Relaxed structures from a DFT study of these cases:
- tricarbonyl(trimethylenemethane)ruthenium adsorbed on a full inhibitor layer of bis(dimethylamino)dimethylsilane (bound by SiMe2(NMe2)2 + H* → SiC4H12N* + C2H7N; 2.0 per nm²) on amorphous MoO3 with 4.1 OH per nm² (a model of molybdenum's native oxide)
- the reaction O-H* + Ru(tmm)(CO)3 → O-Ru(CO)3(tmm·H)* (Ru(tmm)(CO)3 = tricarbonyl(trimethylenemethane)ruthenium) at a full inhibitor layer of bis(dimethylamino)dimethylsilane (bound by SiMe2(NMe2)2 + H* → SiC4H12N* + C2H7N; 2.0 per nm²) on amorphous MoO3 with 4.1 OH per nm² (a model of molybdenum's native oxide)
- the reaction [C4H12NSi]* + Ru(tmm)(CO)3 → [C4H12NSi]Ru(tmm)(CO)2* + CO (Ru(tmm)(CO)3 = tricarbonyl(trimethylenemethane)ruthenium) at a full inhibitor layer of bis(dimethylamino)dimethylsilane (bound by SiMe2(NMe2)2 + H* → SiC4H12N* + C2H7N; 2.0 per nm²) on amorphous MoO3 with 4.1 OH per nm² (a model of molybdenum's native oxide)
- the reaction Ru(tmm)(CO)3 → Ru(tmm)(CO)2* + CO (Ru(tmm)(CO)3 = tricarbonyl(trimethylenemethane)ruthenium) at a full inhibitor layer of bis(dimethylamino)dimethylsilane (bound by SiMe2(NMe2)2 + H* → SiC4H12N* + C2H7N; 2.0 per nm²) on amorphous MoO3 with 4.1 OH per nm² (a model of molybdenum's native oxide)
- tricarbonyl(trimethylenemethane)ruthenium adsorbed on a full inhibitor layer of bis(dimethylamino)dimethylsilane (bound by SiMe2(NMe2)2 + H* → SiC4H12N* + C2H7N; 2.0 per nm²), less one molecule per cell, on amorphous MoO3 with 4.1 OH per nm² (a model of molybdenum's native oxide)
- the reaction O-H* + Ru(tmm)(CO)3 → O-Ru(CO)3(tmm·H)* (Ru(tmm)(CO)3 = tricarbonyl(trimethylenemethane)ruthenium) at a full inhibitor layer of bis(dimethylamino)dimethylsilane (bound by SiMe2(NMe2)2 + H* → SiC4H12N* + C2H7N; 2.0 per nm²), less one molecule per cell, on amorphous MoO3 with 4.1 OH per nm² (a model of molybdenum's native oxide)
- the reaction [C4H12NSi]* + Ru(tmm)(CO)3 → [C4H12NSi]Ru(tmm)(CO)2* + CO (Ru(tmm)(CO)3 = tricarbonyl(trimethylenemethane)ruthenium) at a full inhibitor layer of bis(dimethylamino)dimethylsilane (bound by SiMe2(NMe2)2 + H* → SiC4H12N* + C2H7N; 2.0 per nm²), less one molecule per cell, on amorphous MoO3 with 4.1 OH per nm² (a model of molybdenum's native oxide)
- the reaction Ru(tmm)(CO)3 → Ru(tmm)(CO)2* + CO (Ru(tmm)(CO)3 = tricarbonyl(trimethylenemethane)ruthenium) at a full inhibitor layer of bis(dimethylamino)dimethylsilane (bound by SiMe2(NMe2)2 + H* → SiC4H12N* + C2H7N; 2.0 per nm²), less one molecule per cell, on amorphous MoO3 with 4.1 OH per nm² (a model of molybdenum's native oxide)

They can include metastable forms and reference structures, such as a clean host or a free molecule. Learned potentials proposed many of the starting structures, and made any amorphous part.

A slab (C8H28Mo24N2O75Si2), relaxed in r2SCAN+rVV10 with the first 43 atoms held:
139
Lattice="13 0 0 -6.5 11.2583 0 0 0 30" pbc="T T F"
O -2.151 4.494 6
O -0.95 9.185 7.229
O 8.567 1.091 7.396
Mo -2.117 4.834 7.626
O -1.539 6.527 7.747
O 6.435 5.624 7.984
O 9.152 5.327 8.115
O -0.499 4.087 8.322
O 10.257 3.019 8.43
O 5.813 8.746 8.506
O 2.169 2.164 8.592
O 3.189 4.625 8.637
Mo -1.074 8.255 8.609
O 0.763 7.199 8.722
Mo 8.963 1.84 8.828
O 2.924 8.847 8.979
O 7.749 3.328 9.081
Mo 7.602 5.463 9.164
O -2.623 8.65 9.317
O 4.824 2.537 9.488
Mo 2.947 3.269 9.6
O 0.022 9.267 9.84
O 9.829 0.616 9.915
O -0.38 1.605 9.937
O 7.693 7.056 9.885
Mo 1.635 8.255 9.87
Mo -0.291 3.282 9.985
O -5.095 9.765 10.029
O 7.378 1.193 10.089
Mo 6.277 8.704 10.109
O -2.503 11.09 10.23
Mo 6.331 2.698 10.397
O 1.331 3.843 10.587
O 6.424 4.612 10.554
O -1.199 6.78 10.633
O 5.244 7.024 10.683
O 5.21 9.742 10.908
Mo -3.538 9.984 10.949
O 9.081 5.018 10.977
O -1.529 3.874 11.064
O 2.178 7.141 11.236
O 3.85 4.557 11.278
O 2.118 9.838 11.312
O 3.04 2.049 11.444
Mo 9.02 0.254 11.623
O 9.064 2.453 11.715
Mo 4.905 5.76 11.886
O -2.704 8.594 11.985
O 5.97 2.436 12.053
Mo 9.663 4.045 12.289
Mo -1.501 7.235 12.257
O 7.179 8.27 12.343
O -4.085 10.898 12.352
O 10.319 0.2 12.668
O 0.168 7.74 12.765
O 7.536 0.51 12.855
O -2.135 5.754 12.942
O 0.856 2.044 13.03
Mo 2.759 1.705 13.128
O 6.104 5.078 13.066
O 3.922 6.684 13.077
Mo 1.969 7.1 13.214
O 11.108 3.107 13.488
O 4.561 0.747 13.609
O 8.611 4.419 13.626
O 3.324 3.104 13.865
O 1.502 5.637 13.898
Mo 6.285 1.18 13.99
Mo 7.127 8.382 14.077
Mo -0.515 2.298 14.258
O -1.828 8.011 14.448
O 2.226 8.267 14.447
O 6.563 2.859 14.624
O 5.799 9.41 14.591
O 6.952 6.748 14.779
O -4.362 9.003 14.766
O 2.176 0.772 14.908
Mo 6.666 4.773 14.917
O 11.998 0.774 14.958
H 2.909 9.555 15.004
H -2.238 10.733 14.957
O 6.567 0.245 15.357
O 3.372 10.364 15.378
O 0.08 3.295 15.505
O 5.226 4.897 15.741
O -2.481 10.364 15.828
H -0.798 4.684 15.935
Mo -2.628 8.272 15.944
O 7.898 4.718 16.218
O -1.467 5.353 16.208
O -3.575 6.826 16.241
Mo 4.953 10.427 16.273
O 10.054 3.073 16.351
Mo -4.311 11.099 16.434
Mo 9.841 4.715 16.722
O -6.043 10.732 16.675
H 2.163 7.648 16.929
O 4.974 8.973 17.118
H 1.635 10.162 17.099
O -1.329 8.18 17.18
O -3.903 9.287 17.367
O 11.058 0.38 17.56
O 2.594 0.94 17.637
H -4.695 8.801 17.624
C 2.005 7.599 18.013
H 0.52 2.081 18.233
H -0.841 3.196 18.239
C 1.571 9.969 18.176
H 1.624 6.607 18.257
O 9.786 4.799 18.409
H 2.981 7.72 18.495
N 1.089 8.634 18.475
H 2.575 10.097 18.596
H 0.92 10.726 18.614
Si -0.563 8.317 18.703
C -0.357 2.395 18.799
H -0.52 5.855 18.856
H -1.473 10.616 18.87
H 9.324 2.269 18.956
Si 11.421 1.038 19.09
C -0.83 6.673 19.507
C -1.429 9.74 19.52
H 7.151 9.792 19.485
H 1.083 0.249 19.6
C 9.794 1.649 19.722
H -1.887 6.517 19.729
H -0.019 2.807 19.754
H -2.457 9.461 19.755
H 9.102 0.848 19.98
C -6.014 10.719 20.055
N 5.581 11.076 20.089
H 4.85 9.087 20.152
H -0.266 6.609 20.44
H -0.931 10.025 20.449
H 9.945 2.271 20.606
C 4.771 10.037 20.699
H 3.72 10.325 20.724
H -5.634 10.548 21.069
H 5.094 9.857 21.731

A slab (C15H34Mo24N2O78RuSi2), relaxed in r2SCAN+rVV10 with the first 43 atoms held:
156
Lattice="13 0 0 -6.5 11.2583 0 0 0 30" pbc="T T F"
O -2.151 4.494 6
O -0.95 9.185 7.229
O 8.567 1.091 7.396
Mo -2.117 4.834 7.626
O -1.539 6.527 7.747
O 6.435 5.624 7.984
O 9.152 5.327 8.115
O -0.499 4.087 8.322
O 10.257 3.019 8.43
O 5.813 8.746 8.506
O 2.169 2.164 8.592
O 3.189 4.625 8.637
Mo -1.074 8.255 8.609
O 0.763 7.199 8.722
Mo 8.963 1.84 8.828
O 2.924 8.847 8.979
O 7.749 3.328 9.081
Mo 7.602 5.463 9.164
O -2.623 8.65 9.317
O 4.824 2.537 9.488
Mo 2.947 3.269 9.6
O 0.022 9.267 9.84
O 9.829 0.616 9.915
O -0.38 1.605 9.937
O 7.693 7.056 9.885
Mo 1.635 8.255 9.87
Mo -0.291 3.282 9.985
O -5.095 9.765 10.029
O 7.378 1.193 10.089
Mo 6.277 8.704 10.109
O -2.503 11.09 10.23
Mo 6.331 2.698 10.397
O 1.331 3.843 10.587
O 6.424 4.612 10.554
O -1.199 6.78 10.633
O 5.244 7.024 10.683
O 5.21 9.742 10.908
Mo -3.538 9.984 10.949
O 9.081 5.018 10.977
O -1.529 3.874 11.064
O 2.178 7.141 11.236
O 3.85 4.557 11.278
O 2.118 9.838 11.312
O 3.023 2.054 11.456
Mo 9.04 0.25 11.624
O 9.079 2.441 11.692
Mo 4.891 5.773 11.888
O -2.707 8.589 11.973
O 5.985 2.448 12.061
Mo 9.657 4.034 12.286
Mo -1.523 7.215 12.26
O 7.227 8.315 12.359
O -4.084 10.902 12.353
O 10.33 0.189 12.68
O 7.548 0.51 12.844
O 0.142 7.72 12.787
O -2.148 5.718 12.922
O 6.124 5.12 13.038
Mo 2.739 1.695 13.137
O 0.864 2.068 13.101
O 3.918 6.699 13.083
Mo 1.964 7.131 13.217
O 11.057 3.09 13.518
O 4.588 0.715 13.561
O 8.552 4.376 13.591
O 3.371 3.058 13.895
Mo 6.285 1.167 13.963
O 1.537 5.683 13.957
Mo 7.158 8.405 14.094
Mo -0.536 2.342 14.319
O -1.949 7.922 14.419
O 2.228 8.337 14.409
O 5.799 9.416 14.596
O 6.557 2.847 14.658
O 7.03 6.76 14.758
O -4.365 9.04 14.842
O 2.226 0.719 14.914
Mo 6.736 4.742 14.86
H -2.203 10.671 14.887
H 2.941 9.61 15.03
O 11.991 0.839 15.076
O 6.571 0.23 15.329
O 3.412 10.387 15.446
O 0.002 3.373 15.543
O 5.279 4.981 15.646
O -2.401 10.337 15.782
Mo -2.577 8.262 15.989
O 7.917 4.798 16.216
Mo 5.018 10.351 16.319
O -3.533 6.868 16.446
Mo -4.259 11.03 16.433
H 2.318 6.31 16.51
O -5.997 10.641 16.676
O -1.11 8.121 17.028
H 2.575 7.954 17.118
O 4.958 8.863 17.085
O 3.325 3.621 17.152
H 1.3 9.921 17.156
O 7.889 1.875 17.309
C 2.36 6.93 17.413
O -3.722 9.324 17.406
O 2.642 0.888 17.629
H 0.705 4.847 17.647
O 11.12 0.243 17.678
H 10.191 3.065 17.799
H -1.067 3.291 17.757
C 4.269 3.51 17.769
H -4.485 8.762 17.758
C 7.069 2.414 17.886
Mo 7.984 6.007 17.851
H 3.202 6.575 18.023
O 7.5 7.658 18.077
C 0.857 9.773 18.143
N 1.119 6.853 18.168
Si 0.012 8.134 18.303
H 0.12 10.568 18.279
C 11.102 2.996 18.399
O 6.568 5.112 18.464
C 0.786 5.49 18.532
H 1.641 9.89 18.894
Si 11.3 1.262 18.996
Ru 5.756 3.269 19.006
O 9.226 5.63 18.952
H -0.16 5.451 19.074
H -1.996 3.722 19.208
H 1.569 5.068 19.177
C 5.077 1.606 19.503
N -0.144 0.991 19.642
H 1.757 1.888 19.597
H 6.141 10.155 19.595
H -5.193 10.728 19.634
H 8.955 0.819 19.678
H 0.399 3.012 19.725
H -1.718 7.091 19.737
O 4.697 0.584 19.848
C -1.065 7.965 19.803
H -1.713 8.842 19.875
C 0.768 2.039 20.046
C -6.203 10.919 20.017
C 9.937 0.726 20.148
H 3.565 10.943 20.452
H 5.939 6.397 20.603
H 4.007 4.946 20.731
H -0.478 7.894 20.721
C 4.643 4.074 20.823
C 6.931 3.205 20.946
H 7.989 3.441 20.941
H 7.58 5.768 20.874
C 6.021 4.284 21.046
H 9.944 1.34 21.053
H 0.888 2.065 21.14
H -6.177 10.789 21.109
H 4.149 3.184 21.194
C 6.536 5.684 21.169
H 6.679 2.229 21.344
H 6.462 5.946 22.23

A slab (C15H34Mo24N2O78RuSi2), relaxed in r2SCAN+rVV10 with the first 43 atoms held:
156
Lattice="13 0 0 -6.5 11.2583 0 0 0 30" pbc="T T F"
O -2.151 4.494 6
O -0.95 9.185 7.229
O 8.567 1.091 7.396
Mo -2.117 4.834 7.626
O -1.539 6.527 7.747
O 6.435 5.624 7.984
O 9.152 5.327 8.115
O -0.499 4.087 8.322
O 10.257 3.019 8.43
O 5.813 8.746 8.506
O 2.169 2.164 8.592
O 3.189 4.625 8.637
Mo -1.074 8.255 8.609
O 0.763 7.199 8.722
Mo 8.963 1.84 8.828
O 2.924 8.847 8.979
O 7.749 3.328 9.081
Mo 7.602 5.463 9.164
O -2.623 8.65 9.317
O 4.824 2.537 9.488
Mo 2.947 3.269 9.6
O 0.022 9.267 9.84
O 9.829 0.616 9.915
O -0.38 1.605 9.937
O 7.693 7.056 9.885
Mo 1.635 8.255 9.87
Mo -0.291 3.282 9.985
O -5.095 9.765 10.029
O 7.378 1.193 10.089
Mo 6.277 8.704 10.109
O -2.503 11.09 10.23
Mo 6.331 2.698 10.397
O 1.331 3.843 10.587
O 6.424 4.612 10.554
O -1.199 6.78 10.633
O 5.244 7.024 10.683
O 5.21 9.742 10.908
Mo -3.538 9.984 10.949
O 9.081 5.018 10.977
O -1.529 3.874 11.064
O 2.178 7.141 11.236
O 3.85 4.557 11.278
O 2.118 9.838 11.312
O 3.036 2.059 11.458
Mo 9.03 0.253 11.617
O 9.069 2.451 11.701
Mo 4.904 5.76 11.882
O -2.697 8.602 11.986
O 5.977 2.441 12.058
Mo 9.649 4.04 12.297
Mo -1.51 7.232 12.258
O 7.22 8.275 12.345
O -4.09 10.909 12.345
O 10.33 0.204 12.657
O 7.535 0.508 12.829
O 0.165 7.711 12.778
O -2.166 5.762 12.944
Mo 2.741 1.707 13.139
O 0.876 2.132 13.074
O 6.092 5.055 13.061
O 3.926 6.679 13.079
Mo 1.963 7.064 13.205
O 11.061 3.126 13.52
O 4.575 0.712 13.592
O 8.551 4.381 13.609
O 1.516 5.572 13.84
O 3.383 3.063 13.898
Mo 6.285 1.149 13.97
Mo 7.178 8.347 14.083
Mo -0.537 2.331 14.287
O -1.825 8.034 14.456
O 2.209 8.196 14.475
O 5.811 9.322 14.606
O 6.571 2.825 14.662
O 7.057 6.69 14.742
O -4.337 9.003 14.788
O 2.164 0.734 14.898
O 11.997 0.767 14.904
Mo 6.689 4.724 14.878
H 2.915 9.536 14.939
H -2.238 10.754 14.949
O 6.593 0.177 15.305
O 3.384 10.362 15.254
O -0.042 3.265 15.604
O 5.229 4.936 15.655
O -2.46 10.4 15.833
Mo -2.551 8.321 15.991
Mo 4.929 10.391 16.222
O 7.861 4.749 16.304
H 0.91 5.524 16.364
O -3.433 6.855 16.359
Mo -4.341 11.065 16.432
H 1.977 6.927 16.59
H 1.34 9.426 16.624
O -6.076 10.664 16.657
C 1.517 6.075 17.091
O 4.816 8.972 17.11
O -1.189 8.22 17.176
H 2.314 5.406 17.429
O -3.848 9.308 17.37
O 11 0.388 17.461
O 2.521 0.931 17.626
H -4.609 8.745 17.641
O 5.948 1.681 17.676
C 1.365 9.323 17.709
Mo 8.223 5.835 17.843
H 4.425 4.212 17.886
O 7.417 7.341 17.904
H 2.369 9.014 18.004
H 1.168 10.31 18.131
C 5.583 0.729 18.155
N 0.722 6.516 18.232
H -0.264 2.509 18.303
H -0.488 4.779 18.343
H -2.406 6.242 18.323
Si 0.107 8.1 18.292
H 4.742 6.579 18.662
H 9.628 2.732 18.796
O -3.124 5.76 18.757
C 4.183 3.947 18.909
O 7.324 4.906 18.993
C 0.167 5.398 18.971
Si 11.132 0.84 19.099
H 0.592 1.231 19.142
H 3.78 2.954 19.066
H 8.688 1.287 19.157
C -0.312 1.839 19.164
H 0.976 4.749 19.326
C 9.598 1.83 19.412
H 5.759 8.914 19.649
C 4.505 6.233 19.663
H 6.752 10.371 19.673
C 3.863 4.976 19.841
H -0.402 5.738 19.836
C -0.673 8.478 19.928
H -1.063 9.497 19.909
H -0.291 2.444 20.074
N 4.712 10.708 20.078
H -1.504 7.81 20.166
H 3.292 9.14 20.203
C 5.905 9.876 20.151
Ru 5.821 4.526 20.35
H 4.364 6.999 20.415
H 9.526 2.145 20.456
H 0.06 8.408 20.735
C 3.558 10.083 20.697
H 2.691 10.742 20.662
C 6.318 2.777 20.863
O 6.519 1.696 21.202
C 3.825 4.516 21.208
H 6.174 9.682 21.196
H 3.428 3.528 21.41
C 6.586 5.417 21.845
H 3.768 9.858 21.75
H 3.674 5.248 21.993
O 6.93 5.961 22.795

A slab (C14H34Mo24N2O77RuSi2), relaxed in r2SCAN+rVV10 with the first 43 atoms held:
154
Lattice="13 0 0 -6.5 11.2583 0 0 0 30" pbc="T T F"
O -2.151 4.494 6
O -0.95 9.185 7.229
O 8.567 1.091 7.396
Mo -2.117 4.834 7.626
O -1.539 6.527 7.747
O 6.435 5.624 7.984
O 9.152 5.327 8.115
O -0.499 4.087 8.322
O 10.257 3.019 8.43
O 5.813 8.746 8.506
O 2.169 2.164 8.592
O 3.189 4.625 8.637
Mo -1.074 8.255 8.609
O 0.763 7.199 8.722
Mo 8.963 1.84 8.828
O 2.924 8.847 8.979
O 7.749 3.328 9.081
Mo 7.602 5.463 9.164
O -2.623 8.65 9.317
O 4.824 2.537 9.488
Mo 2.947 3.269 9.6
O 0.022 9.267 9.84
O 9.829 0.616 9.915
O -0.38 1.605 9.937
O 7.693 7.056 9.885
Mo 1.635 8.255 9.87
Mo -0.291 3.282 9.985
O -5.095 9.765 10.029
O 7.378 1.193 10.089
Mo 6.277 8.704 10.109
O -2.503 11.09 10.23
Mo 6.331 2.698 10.397
O 1.331 3.843 10.587
O 6.424 4.612 10.554
O -1.199 6.78 10.633
O 5.244 7.024 10.683
O 5.21 9.742 10.908
Mo -3.538 9.984 10.949
O 9.081 5.018 10.977
O -1.529 3.874 11.064
O 2.178 7.141 11.236
O 3.85 4.557 11.278
O 2.118 9.838 11.312
O 3.034 2.057 11.47
Mo 9.032 0.253 11.624
O 9.073 2.447 11.704
Mo 4.894 5.769 11.884
O -2.716 8.584 11.971
O 5.98 2.442 12.058
Mo 9.655 4.04 12.295
Mo -1.512 7.231 12.256
O 7.222 8.28 12.35
O -4.083 10.903 12.353
O 10.329 0.192 12.669
O 0.166 7.736 12.75
O 7.549 0.513 12.853
O -2.15 5.751 12.941
O 0.893 2.112 13.123
O 6.11 5.096 13.051
O 3.917 6.684 13.082
Mo 2.76 1.7 13.154
Mo 1.958 7.108 13.206
O 11.067 3.104 13.519
O 4.595 0.705 13.592
O 8.563 4.39 13.608
O 3.404 3.059 13.904
O 1.503 5.643 13.9
Mo 6.293 1.176 13.981
Mo 7.192 8.367 14.086
Mo -0.533 2.338 14.317
O -1.806 8.034 14.392
O 2.215 8.286 14.427
O 6.547 2.868 14.641
O 5.826 9.344 14.61
O 7.08 6.715 14.766
O -4.311 9.006 14.786
O 2.231 0.718 14.935
Mo 6.691 4.763 14.871
O 12.018 0.781 14.973
H 2.935 9.568 14.982
H -2.173 10.708 14.955
O 6.601 0.26 15.355
O 3.408 10.361 15.37
O -0.052 3.314 15.607
O 5.23 4.982 15.644
O -2.394 10.342 15.833
Mo -2.502 8.258 15.951
O 7.862 4.714 16.297
H 1.879 6.099 16.349
O -3.362 6.772 16.271
Mo 4.988 10.383 16.278
Mo -4.269 11.002 16.437
O -6.005 10.618 16.656
H 2.482 7.672 16.912
H 1.35 9.791 16.951
O -1.102 8.107 17.084
O 4.926 8.947 17.148
C 2.167 6.681 17.232
O -3.759 9.217 17.359
O 11.115 0.361 17.55
H 5.325 3.446 17.565
O 2.595 0.825 17.669
H 3.026 6.186 17.693
H -4.45 8.631 17.736
H 0.362 4.803 17.845
H -1.963 5.785 17.839
Mo 8.58 5.552 17.852
C 1.049 9.697 17.995
N 1.074 6.766 18.194
H 0.439 10.572 18.231
H 5.299 5.846 18.307
O 7.868 7.048 18.265
Si 0.094 8.147 18.314
O -2.618 5.299 18.361
H -0.603 2.849 18.541
C 4.96 3.175 18.547
H 1.948 9.721 18.615
H 0.668 1.648 18.733
H 4.638 2.15 18.676
C 0.682 5.45 18.672
O 7.867 4.473 19.004
Si 11.384 0.749 19.193
C -0.268 2.012 19.157
H 1.534 4.956 19.154
H 9.579 2.391 19.265
C 4.937 5.498 19.269
H 6.663 9.128 19.339
C 4.392 4.184 19.375
H -0.125 5.517 19.402
H 8.925 0.774 19.496
H -5.636 10.74 19.6
C 9.758 1.428 19.75
H 4.587 6.267 19.946
C -0.905 8.164 19.874
H 4.212 8.789 19.934
H -1.547 9.049 19.88
H -1.551 7.289 19.97
C 6.644 10.016 19.984
N 5.314 10.599 20.05
H -0.068 2.388 20.163
Ru 6.27 3.96 20.215
C 4.329 9.67 20.58
C 4.173 3.756 20.735
H 3.358 10.153 20.684
H 9.745 1.592 20.83
H -0.26 8.21 20.754
C 6.752 2.257 20.886
H 3.848 2.736 20.908
H 6.973 9.709 20.984
O 6.858 1.199 21.327
H 3.823 4.487 21.455
H 4.637 9.321 21.572
C 6.715 4.98 21.753
O 6.862 5.603 22.706

A slab (C8H28Mo24N2O75Si2), relaxed in r2SCAN+rVV10 with the first 43 atoms held:
139
Lattice="13 0 0 -6.5 11.2583 0 0 0 30" pbc="T T F"
O -2.151 4.494 6
O -0.95 9.185 7.229
O 8.567 1.091 7.396
Mo -2.117 4.834 7.626
O -1.539 6.527 7.747
O 6.435 5.624 7.984
O 9.152 5.327 8.115
O -0.499 4.087 8.322
O 10.257 3.019 8.43
O 5.813 8.746 8.506
O 2.169 2.164 8.592
O 3.189 4.625 8.637
Mo -1.074 8.255 8.609
O 0.763 7.199 8.722
Mo 8.963 1.84 8.828
O 2.924 8.847 8.979
O 7.749 3.328 9.081
Mo 7.602 5.463 9.164
O -2.623 8.65 9.317
O 4.824 2.537 9.488
Mo 2.947 3.269 9.6
O 0.022 9.267 9.84
O 9.829 0.616 9.915
O -0.38 1.605 9.937
O 7.693 7.056 9.885
Mo 1.635 8.255 9.87
Mo -0.291 3.282 9.985
O -5.095 9.765 10.029
O 7.378 1.193 10.089
Mo 6.277 8.704 10.109
O -2.503 11.09 10.23
Mo 6.331 2.698 10.397
O 1.331 3.843 10.587
O 6.424 4.612 10.554
O -1.199 6.78 10.633
O 5.244 7.024 10.683
O 5.21 9.742 10.908
Mo -3.538 9.984 10.949
O 9.081 5.018 10.977
O -1.529 3.874 11.064
O 2.178 7.141 11.236
O 3.85 4.557 11.278
O 2.118 9.838 11.312
O 3.01 2.055 11.477
Mo 9.024 0.257 11.624
O 9.056 2.452 11.708
Mo 4.894 5.77 11.882
O -2.708 8.588 11.967
O 5.974 2.452 12.06
Mo 9.648 4.043 12.301
Mo -1.508 7.232 12.257
O 7.282 8.248 12.295
O -4.085 10.894 12.358
O 10.323 0.207 12.668
O 0.176 7.729 12.746
O 7.532 0.516 12.852
O -2.147 5.754 12.944
O 0.84 2.023 13.133
O 6.115 5.102 13.052
O 3.92 6.684 13.079
Mo 2.718 1.683 13.155
Mo 1.953 7.089 13.207
O 11.045 3.081 13.525
O 4.583 0.735 13.596
O 8.57 4.411 13.616
O 3.325 3.054 13.917
O 1.506 5.613 13.877
Mo 6.281 1.207 13.97
Mo 7.216 8.391 14.025
Mo -0.559 2.333 14.348
O -1.772 8.061 14.375
O 5.9 9.477 14.442
O 2.215 8.244 14.452
O 6.551 2.903 14.641
O -4.282 8.996 14.748
O 6.979 6.77 14.753
O 2.215 0.689 14.945
Mo 6.641 4.795 14.887
H 2.991 9.529 14.921
H -2.16 10.726 14.989
O 11.959 0.867 15.174
O 3.476 10.327 15.28
O 6.586 0.302 15.352
O -0.021 3.407 15.533
O 5.165 4.973 15.63
Mo -2.513 8.252 15.919
O -2.389 10.343 15.856
O -3.421 6.795 16.17
Mo 5.03 10.222 16.245
H 9.764 2.608 16.261
O 7.799 4.812 16.312
H 8.77 1.155 16.399
Mo -4.282 10.981 16.449
H 2.001 5.775 16.491
H 1.423 9.477 16.615
O -6.017 10.531 16.648
H 2.537 7.43 16.832
O 4.986 8.653 16.828
C 9.196 1.99 16.962
O -1.152 7.987 17.096
H 8.371 2.587 17.347
C 2.23 6.492 17.288
O -3.756 9.204 17.352
O 2.529 0.822 17.672
H -4.45 8.622 17.733
C 1.112 9.577 17.655
H 0.487 10.469 17.714
O 4.507 11.191 17.687
H -2.011 6.119 17.837
H -0.624 2.544 17.859
Mo 8.57 5.609 17.886
H 3.081 6.101 17.858
H 0.388 4.696 18.053
N 1.088 6.686 18.172
Si 0.155 8.102 18.21
Si 10.287 1.339 18.313
O -2.599 5.524 18.328
O 7.841 7.099 18.285
H 2.002 9.737 18.269
C -1.249 2.382 18.741
C 0.68 5.441 18.802
H 7.487 1.504 19.009
O 8.011 4.506 19.032
H -1.57 3.357 19.112
H 1.51 5.021 19.381
H -0.629 1.907 19.505
H -0.161 5.596 19.478
N 9.373 0.849 19.665
C -0.732 8.314 19.824
H -1.334 9.225 19.789
C 7.954 1.041 19.876
H -1.409 7.486 20.042
H 7.453 0.083 20.063
H 11.084 0.025 20.57
H 7.77 1.691 20.741
H -0.026 8.402 20.653
C 10.023 0.178 20.774
H 3.076 10.449 20.95
H 9.934 0.756 21.702
